We ran DFT (r2SCAN) on an In atom (bonded to 5 O and 1 H; to 5 O without the defect; 2.01 Å from the defect) at an O vacancy holding one H (charge -1; as H on metal; the missing O was bonded to 1 In and 2 Ga; nearest metals In at 1.8 Å, Ga at 1.8 Å, Ga at 2.4 Å, Zn at 2.8 Å and In at 2.9 Å) in non-crystalline In–Ga–Zn oxide with [In]:[Ga]:[Zn] = 2:3:1 (remark: not checked against measurements; a learned potential made the glass; metals trap two of the electrons, and in HSE06 such forms are almost never as stable as charge +1; without the cell's charged background, about 0.2 eV higher per unit of positive charge; with the core hole its sign may differ) and found that its In 1s binding energy shift in the initial-state approximation, relative to the In mean in the pristine film is 0.12 eV and its initial-state indium 1s core-electron binding energy minus that of the same atom without the defect is -0.27 eV.

When the O atom (of those within 4 Å) whose 1s level changes most at an O vacancy holding one H (charge -1; with two electrons trapped on metals) in non-crystalline In–Ga–Zn oxide with [In]:[Ga]:[Zn] = 10:1:1 is calculated with LAK ΔSCF on r2SCAN geometries (remark: not checked against measurements; a learned potential made the glass; most sites may ionize in a larger cell; some sites aren't minima in HSE06; some sites include a lasting rearrangement of the glass; most sites are probably less stable than at charge +1), the 1-sigma scatter of the oxygen 1s core-electron binding energy shift (ΔCEBE) across 23 sites is 0.36 eV.

When gaseous Ta(CH3O)4(SiH3) is calculated with ωB97X-D3(BJ), the electric dipole magnitude is 2.35 D.

We ran rev-vdW-DF2 on an ordered monolayer of the thiol C6HF5S (R-SH → RS* + ½ H2, R = pentafluorophenyl) on Mo(110) (clean surface) (remark: not checked against measurements; a small difference, which magnifies errors; at one density or more, a packing with broken molecules is lower, so the layer may not last) and found that its differential reaction energy per molecule from 2.86 to 3.58 molecules/nm² (negative = favorable) is -3.2 eV.

When an O atom (neighbours Ga at 1.82 Å (which has 4 O), In at 2.15 Å (6 O), In at 2.36 Å (6 O)) in non-crystalline In–Ga–Zn oxide with [In]:[Ga]:[Zn] = 3:2:1 (pristine structure from quench run 7, 1 eV line broadening, absolute energy scale set by the measured peak of ZnO) is calculated with LAK with a full core hole on r2SCAN geometries (remark: not checked against measurements; a learned potential made the glass), the O K-edge XANES peak height (absolute cross section, peak 1 of 3) is 1.20 Mb, the σ_peak (O K-edge, 2nd of 3 peaks) is 0.61 Mb and the O K-edge XANES intensity at the top of peak 3 of 3 (as a cross section) is 0.56 Mb.

When N on O's site with added H near the interface of amorphous Al2O3 on amorphous In3GaZn2O8 (6.9 Å into the amorphous In3GaZn2O8 from interface 1) is calculated with TASK (remark: one site in one model; shallow levels aren't counted; includes a wider rearrangement of the stack; a more oxidized form may be more stable; its depth differs with its charge), the most stable defect charge state with the Fermi energy at the amorphous In₃GaZn₂O₈ valence-band edge is 6 e and the stable charge q with the Fermi energy at the amorphous In₃GaZn₂O₈ conduction-band edge is 0.00 e.

We ran HSE06 + one-dimensional multiphonon theory on a pair made of a germanium substitutional on aluminum and a vacancy on the oxygen sublattice (GeAl–VO) in α-Al₂O₃ (M_tot = 1 μ_B at q = +2, M_tot = 0 μ_B at q = +1) (remark: one charge is never the lowest (negative U); depends on where the coupling is taken; such values missed their lab check badly, and real capture can be far faster) and found that its direct nonradiative multiphonon hole capture cross section at T = 300 K, initial charge state +1 is 9.3e-19 cm², its direct nonradiative multiphonon hole capture cross section at T = 150 K, initial charge state +1 is 1.1e-19 cm², its direct nonradiative multiphonon hole capture cross section at T = 450 K, initial charge state +1 is 2.5e-18 cm², its nonradiative hole capture coefficient at 300 K, direct multiphonon emission, for a centre initially in charge state +1 is 7.4e-12 cm³/s and its apparent activation energy E_σ for hole capture at charge +1, from the cross-section near 300 K is 0.07 eV.

When Li solute in Ta₄N₅ in I4/m, No. 87 (chemical-potential range limited by precipitation of the pure elements or by vacancies forming spontaneously, without other compounds as competing phases) is calculated with RPBE on r2SCAN geometries (remark: not checked against measurements; this route is in doubt), the activation energy for interstitial diffusion at equilibrium under Ta-rich conditions, referenced to the most stable site is 5.09 eV and the activation energy for interstitial diffusion at equilibrium under N-rich conditions, referenced to the most stable site is 5.88 eV.